Computed values

alpha-quartz silicon(IV) oxide (P3₂21), Sc replacing Si, charge +1, spin 1, about C1 symmetry, nucleus: Sc with 5 O at 1.85 to 2.32 Å, part of the defect, 3.27 Å from the atom with the most spin / DFT-HSE06 (remark: a lower, rearranged state exists) / site spin magnetisation (Voronoi-cell integration) -0.012 electrons / atomic s spin population ρs (PAW sphere) -0.002 electrons / Np↑ − Np↓ in the atom's PAW sphere -0.002 electrons / atomic d spin population ρd (PAW sphere) -0.013 electrons
4H-carborundum, defect pair of the C self-interstitial and the H interstitial, 4H polytype, charge 0, spin 1/2, about Cs symmetry, nucleus: C with 1 H at 1.09 Å, 1 C at 1.40 Å and 2 Si at 1.81 Å, part of the defect, 1.4 Å from the atom with the most spin / r2SCAN on HSE06 geometries / site spin magnetisation (Voronoi-cell integration) 0.061 electrons